DFT results

NiBi in #63, (1 0 0) facet, 9.2 Å thick layer
functional: PBEsol
surface energy γ: 0.89 J m⁻²

Ta₂CN in #187
functional: PBEsol
electronic DOS in a window of about ±0.2 eV centered on the Fermi energy: 0.504 states/eV per atom

HfNiGe in #216, neutral V_Ni, vs. pure elements, 24 atoms/cell
functional: HSE06
remark: doubtful: it includes the strain energy of another functional's geometry
ΔEf: 2.00 eV

CoCu₄Al₅ in #12, (0 1 0) facet, 6.0 Å thick layer
functional: HSE06
electron work function: 4.64 eV

Nb₃V₂C₂N₃ in #156, neutral Vac_N (next to 6 Nb), vs. pure elements, 40 atoms/cell
functional: PBEsol
ΔEf: 3.46 eV

HfRh₃Ge₂ in #194, (10-10) facet, 7.3 Å thick layer
functional: r2SCAN+SOC
theoretical energy band gap: 0.00 eV

Mn₆Co₅Ga in #65, (0 1 0) facet, 18.1 Å thick layer
functional: PBEsol
electron work function: 4.77 eV

Hf₆O in #148, neutral V_Hf, 28-atom cell, O-rich growth conditions
functional: HSE06
remark: doubtful: it includes the strain energy of another functional's geometry
ΔEf: 2.25 eV

BaCuO2 in P3121, (10-10) surface, 6.5 Å film
functional: HSE06
IP: 3.34 eV

Zr₆N₅O in #12, (0 1 0) facet, 9.7 Å thick layer
functional: MACE-MPA-0 (machine-learned potential)
surface energy γ: 2.50 J m⁻²

PtAu₇ in #225, neutral Au_Pt, supercell of 32 atoms
functional: r²SCAN
avg. 1NN radial relaxation around the defect (+ outward, − inward): 0.018 Å
largest displacement magnitude among host-lattice atoms: 0.018 Å

RbCaCl3 in R3c, neutral Rb vacancy, 30-atom cell
functional: HSE06
theoretical largest energy gap near the Fermi level: 6.509 eV
theoretical E_gap (HOMO-LUMO): 0.000 eV
net spin magnetisation per cell: 1 μ_B
highest spin magnetic moment among all atomic sites: 0.172 μ_B

Co3Pd in P63/mmc, (0001) surface, 8.2 Å film
functional: PBEsol
total magnetic moment per atom: 1.41 μB per atom

CsScCdBr₆ in #149, Se_Br, 1 out of 18
functional: HSE06
theoretical largest energy gap near the Fermi level: 1.875 eV
theoretical E_gap (HOMO-LUMO): 1.751 eV
net spin magnetisation per cell: 1 μ_B
highest spin magnetic moment among all atomic sites: 0.661 μ_B

FrKCl₂ in #166
functional: PBEsol+SOC
remark: doubtful
mh* (harmonic average over directions): 1.410 mₑ

NaGeBiTe3 in P3m1, (11-20) surface, 10.8 Å film
functional: HISS
CBM depth below vacuum: 3.89 eV

chalcopyrite AgGaSe₂, Pd_Ag, 1 out of 10
functional: r²SCAN
net spin magnetisation per cell: 1 μ_B
highest spin magnetic moment among all atomic sites: 0.539 μ_B

Ta₂Co in #140, (1 0 0) facet, 12.1 Å thick layer
functional: SG4
theoretical energy band gap: 0.00 eV
experimental value: bulk Ta2Co (C16, I4/mcm): band gap = 0 eV (a metal, no gap)

NbSn₂S₆ in #148, two-dimensional structure, 2 monolayers
functional: LDA
remark: doubtful: the cells may differ in a second way, such as a distortion that only some of them made, so their differences needn't come from the stated change
electron work function: 6.18 eV

Pb₆STe₅ in #164, (10-10) facet, 11.7 Å thick layer
functional: vdW-DF-cx
IP: 4.71 eV

SrHN in Cmcm
functional: LDA
theoretical minimum direct band gap: 1.078 eV

RuIr₃ in #194
functional: PBEsol+DMFT
largest persistent d-electron local moment in the paramagnet: 0.117 μ_B
maximum equal-time d-shell moment: 1.575 μ_B

CaPt₂GaSi in #129, (1 0 0) facet, 4.1 Å thick layer
functional: HSE06
remark: doubtful
electronic DOS in a window of about ±0.2 eV centered on the Fermi energy: 0.406 states/eV per atom

LaPTe in #62, (0 1 0) facet, 4.0 Å thick layer
functional: r2SCAN+D4
CBM depth below vacuum: 4.55 eV